First-principles data

- indium vanadate-I: HSE06 hybrid DFT theoretical electronic band gap 4.68 eV
- V₁₅NbZn₂₄O₆₄ [#8]: HSE06 hybrid DFT theoretical electronic band gap 4.33 eV
- Sr₃SbBO₃ [#194]: HSE06 hybrid DFT theoretical electronic band gap 2.93 eV
- scandium(III) telluride [#70]: HSE06 hybrid DFT theoretical electronic band gap 0.70 eV